First-principles data

According to DFT (r2SCAN), Cd2InPN4 (Pmn21) has a lowest zone-center optical phonon frequency (negative if imaginary) of 72.49 cm⁻¹.
According to MACE-MPA-0 (machine-learned potential), GeSn₈C (R3m, No. 160) has an elastic stiffness constant C44 of 10.02 GPa, a ν (Hill average) of 0.366, an empirically estimated Vickers hardness of 1.850 GPa, an isotropic aggregate VP of 3.203 km/s, a polycrystalline shear wave velocity of 1.471 km/s and a θD^el of 158.2 K.